Simulation summary

aqueous [Cu(C2H2N3)2]⁻, linear, singlet, ligand bound by 2 ring N; ligand, in any protonation state: 1,2,4-triazole
functional: B3LYP-D4/C-PCM with no outer waters
ZPVE: 256.4 kJ mol⁻¹
copper coordination number (CN): 2

aqueous [ZnCl4]²⁻ ion, tetrahedral, S = 0
functional: B3LYP-D4/C-PCM with no outer waters
ZPVE: 9.1 kJ mol⁻¹
harmonic νs(Zn–L): 255 1/cm
zinc coordination number (CN): 4

aqueous C5HF6O2⁻ ion, singlet; ligand, in any protonation state: hexafluoroacetylacetonate
functional: B3LYP-D4/C-PCM with no outer waters
ZPVE: 166.1 kJ mol⁻¹

aqueous [FeCl4]⁻, tetrahedral, sextet
functional: B3LYP-D4/C-PCM with no outer waters
ZPVE: 11.5 kJ mol⁻¹
harmonic νs(Fe–L): 313 1/cm
iron coordination number (CN): 4

aqueous [TeO2F4]²⁻ ion, singlet with an octahedral ligand arrangement
functional: B3LYP-D4/C-PCM with no outer waters
ZPVE: 32.8 kJ mol⁻¹
tellurium coordination number (CN): 6

aqueous [GeF4]²⁻ ion, seesaw geometry, singlet state
functional: B3LYP-D4/C-PCM with no outer waters
ZPVE: 13.6 kJ mol⁻¹
germanium coordination number (CN): 4

C4H2O4²⁻(aq), singlet; ligand, in any protonation state: maleate
functional: B3LYP-D4/C-PCM with no outer waters
ZPVE: 148.7 kJ mol⁻¹

[WOF5]⁻(aq), singlet with an octahedral ligand arrangement
functional: B3LYP-D4/C-PCM with no outer waters
ZPVE: 35.1 kJ mol⁻¹
tungsten coordination number (CN): 6